DFT results

Calculations on the gas-phase ion-pair formation e⁻ + GeH4 → GeH3⁺ + H⁻ + e⁻ with B2GP-PLYP-D3(BJ)//ωB97X-D3(BJ) (remark: not checked against measurements) yield a thermochemical threshold energy at 0 K of 10.91 eV.

With DFT-r2SCAN, we obtain for an O atom (bonded to 3 In and 1 Ga; to 2 In and 2 Zn without the defect; 3.56 Å from the defect) at interstitial H (charge -1; as a hydroxyl; nearest metals In at 2.5 Å, In at 2.6 Å, In at 2.7 Å, Zn at 2.8 Å and In at 2.8 Å) in amorphous In-Ga-Zn oxide (In:Ga:Zn = 3:1:1) (remark: not checked against measurements; a learned potential made the glass; metals trap two of the electrons, and in HSE06 such forms are almost never as stable as charge +1; includes a lasting rearrangement of the glass; without the cell's charged background, about 0.2 eV higher per unit of positive charge; with the core hole its sign may differ) an initial-state O 1s binding-energy shift (relative to its element's mean in the defect-free film) of -0.47 eV and an initial-state O 1s binding-energy shift (relative to the same atom without the defect) of -0.93 eV.

Calculations on the reaction Ru(PhEt)(Et-chd) → Ru(PhEt)* + Et-chd* (Ru(PhEt)(Et-chd) = (1-ethyl-1,4-cyclohexadiene)(ethylbenzene)ruthenium) at a full inhibitor layer of trimethoxy(propyl)silane (bound by Si(nPr)(OMe)3 → SiC6H15O3* + ½ H2; 1.9 per nm²) on bare Ru(0001) surface (1.57 nm² surface unit cell, gas-phase pressure of 10 Pa) with transition-state theory on rev-vdW-DF2//r2SCAN+rVV10 (remark: not checked against measurements; a by-product's leaving isn't counted; a higher saddle may lie on the way; a spectator ligand has slipped on or left its metal; from a constrained structure, not a true saddle; the inhibitors move aside, over an unknown barrier; the product can fall back, so it assumes a further step that takes 1 s; with estimated vibrations) yield a log10 of the net rate per site in s⁻¹, ignoring competing reactions (150 °C) of -27.3, a log10 of the net rate per site in s⁻¹, ignoring competing reactions (250 °C) of -22.1 and a log10 of the net rate per site in s⁻¹, ignoring competing reactions (350 °C) of -18.8.

Calculations on w-GaN:Sc with Sc at 29.2% of cation sites (σ = 0, single SQS configuration, Ga<sub>34</sub>Sc<sub>14</sub>N<sub>48</sub>) with DFT-HSE06 (remark: the same calculation in r2SCAN+rVV10 missed its lab check) yield an optical permittivity perpendicular to c of 5.33 and an optical permittivity along c of 5.47.

Calculations on interstitial Te inside the layer in free-standing monolayer 2H-WTe2 with dielectric-dependent range-separated hybrid r2SCAN (remark: the defect holds the carrier little better than the perfect sheet does; an unsure charge correction; such values missed their lab check) yield a transition level above valence band (-1/-2) of 2.05 eV, a transition level below conduction band (-1/-2) of -0.15 eV and a transition level relative to the vacuum level (-1/-2) of -3.15 eV.

With B3LYP-D4/C-PCM with 12 explicit outer waters, we obtain for aqueous-phase [As(C<sub>3</sub>H<sub>2</sub>O<sub>4</sub>)(OH)<sub>4</sub>]− (trigonal bipyramidal, singlet, ligand bound by 1 carboxyl O; ligand, in any protonation state: malonate) a mean bond length from As to the ligand's carboxyl O of 2.013 Å, a mean bond length from As to hydroxide of 1.752 Å, a number of hydrogen bonds donated to the outer waters of 2 and a number of hydrogen bonds accepted from the outer waters of 6.

With HSE06-D3(BJ)//r2SCAN+rVV10, we obtain for the reaction Mo(C6H6)2 → Mo(C6H6)* + C6H6 at a full inhibitor layer of bis(dimethylamino)dimethylsilane (bound by SiMe2(NMe2)2 + H* → SiC4H12N* + C2H7N; 1.8 per nm²) on amorphous Al<sub>2</sub>O<sub>3</sub> surface bearing 7.2 OH groups per nm² (1.11 nm² of surface per supercell) (remark: not checked against measurements; a structure isn't fully relaxed; one patch of a glass that a learned potential made; the slab has a lower form) a reaction energy (from the separated reactants to the separated products) of 1.98 eV.

With PBEsol ΔSCF on r2SCAN+rVV10 geometries, we obtain for a surface Ti atom (bonded to 5 O, and to Cl of the adsorbate; 0.8 Å below the adsorbate-free surface's top heavy atom) beside the adsorbed product of the step MoO2Cl2 → MoO2Cl* + Cl* on TiO<sub>2</sub>(101) (anatase, clean surface) (coverage = 0.86/nm2) (remark: its lab check passed, but had no case like this; the product may have lower forms; less sure for a transition metal in a compound) a core-level Ti 2p3/2 binding-energy shift (relative to the substrate's own line) of -0.18 eV.

Calculations on O interstitial in amorphous In-Zn-O (In:Zn = 1:3) (at a site where it rests at charge 0 as a peroxide ion, with O bonded to Zn at 1.94 Å, In at 2.17 Å, and O bonded to Zn at 1.98 Å, In at 2.24 Å, In at 2.63 Å) with HSE06 (relaxed in HSE06) (remark: a learned potential made the glass; not checked against measurements, and a related check on crystals missed; one site in one model; includes a lasting rearrangement of the glass) yield an effective correlation energy U of -0.88 eV.

With r2SCAN+rVV10, we obtain for the reaction P-O + H2O → P-OH + H-O of one molecule with one P-O bond in borophosphosilicate glass with three B and two P to 14 Si (modelled as Si28B6P4O75) (at one 1.57 Å bond picked for a low transition state, with the attacked P bonded to 4 O, and the leaving O to 1 P and 1 Si at an angle of 128° to the bond) (remark: barely checked against measurements; the glass is a bond-switching model; probably about 0.2 eV too low, to judge by coupled cluster on molecules; the highest of 2 saddles; the H passes by way of another atom; a higher saddle may lie on the way) a transition-state energy (relative to the free gas and the empty glass) of 0.77 eV and an activation barrier (from the molecule's lowest state beside the bond) of 1.32 eV.

With B2GP-PLYP-D3(BJ)//ωB97X-D3(BJ), we obtain for the gas-phase dissociative ionization e⁻ + CuCp(N2) → CuCp + N2⁺ + 2 e⁻ (remark: not checked against measurements) a thermochemical threshold energy at 0 K of 16.78 eV.

With LAK on r2SCAN geometries, we obtain for an O atom (bonded to 1 In and 2 Ga; 2.93 Å from the defect) at an O vacancy holding two H (charge +2; as one H on metal and a hydroxyl; the missing O was bonded to 3 In and 1 Zn; nearest metals In at 2.0 Å, In at 2.3 Å, In at 2.4 Å, Zn at 2.4 Å and Zn at 3.0 Å) in glassy InGaZnO<sub>4</sub> (remark: such values missed their lab check; a learned potential made the glass) a quadrupole coupling C_Q of ¹⁷O of -4.19 MHz.